## bare Si(100), with buckled dimers (p(2×2)), one impact of a neutral 50 eV Ne atom, incident along the normal, aimed at a point 0.1 Å from the highest Si atom, on a line that passes 0.10 Å from Si at the top and 1.82 Å from Si 1.4 Å below the top, slab at 0 K, at the moment of the greatest force on the projectile
r2SCAN molecular dynamics results
remark: the pseudopotentials make the closest collision's repulsion too low; the slab is thin for this impact; one trajectory, not a mean
depth of the projectile (below the host's highest atom, negative above it): -0.76 Å

## amorphous InGaZnO4 of low density (5.24 g/cm³), Zn atom (neighbours O at 1.94, 1.98 and 2.16 Å; H at 1.60 Å; nearest metal Zn at 2.86 Å; 1.6 Å from the defect) at an O vacancy with one H 2.8 Å away (charge -1; as H on metal; the missing O was bonded to 2 Ga and 2 Zn; the metals nearest to the vacant site are Ga at 1.5 Å, Ga at 1.6 Å, Zn at 2.5 Å, Zn at 2.8 Å and Ga at 3.6 Å)
LAK ΔSCF on r2SCAN geometries results
remark: not checked against measurements; a learned potential made the glass; metals trap two of the electrons, and in HSE06 such forms are almost never as stable as charge +1; without the cell's charged background, about 0.2 eV higher per unit of positive charge
core-level Zn 2p binding-energy shift (relative to its element's mean in the defect-free film): -0.47 eV

## CH3OH(ads) → CH3(ads) + OH(ads) on Cp-precovered Ru(10-15) (1.8 (Cp) per nm²), surface cell area 1.69 nm²
r2SCAN+rVV10//rev-vdW-DF2 results
remark: the same calculation in rev-vdW-DF2 missed its lab check on clean surfaces' barriers
activation barrier from the adsorbed reactant: 1.49 eV
reverse activation barrier from the separately adsorbed products: 3.34 eV
energy of the transition state relative to the gas-phase reactant: 0.57 eV

## isolated Cu adatom on 2 ML of pseudomorphic Ru on Pt(111)
r2SCAN+rVV10 results
remark: this method missed its lab check on metal adatoms; the added element's arrangement is assumed
adsorption energy from the free atom (negative if bound): -3.532 eV